Computed values

## Ra2ThMoO6 (Fm-3m)
HSE06 results
E (HSE06): 158 GPa
shear modulus (HSE06): 60 GPa
modulus of volume elasticity: 147 GPa

## Al4WO8 (P21/c)
HSE06 results
E (HSE06): 389 GPa
shear modulus (HSE06): 157 GPa
modulus of volume elasticity: 252 GPa